Calculated properties

HSE06-D3(BJ)//r2SCAN+rVV10 run on amorphous SiO2 with 4.1 OH per nm², reaction O-H* + SiMe2Cl2 → O-SiMe2Cl* + HCl (first ligand exchange), 1.45 nm² cell (remark: one patch of a glass that a learned potential made) finished: computed gap of the thin slab with its surface states (before the step) = 7.32 eV, highest occupied level of the slab (before the step, relative to vacuum) = -9.09 eV, lowest unoccupied level of the slab (before the step, relative to vacuum) = -1.78 eV, computed gap of the thin slab with its surface states (at the transition state) = 5.87 eV, computed gap of the thin slab with its surface states (after the step, with any gaseous product gone) = 6.84 eV, highest occupied level of the slab (after the step, with any gaseous product gone, relative to vacuum) = -8.20 eV
r2SCAN-D4//ωB97X-D3(BJ) run on formation of GeH₃SiHF₂ from GeH₄ and SiF₂ via gas-phase insertion (remark: the same calculation in ωB97M-V missed its lab check on activation energies) finished: activation enthalpy at 298 K (from separated reactants, singlet path) = 101.7 kJ/mol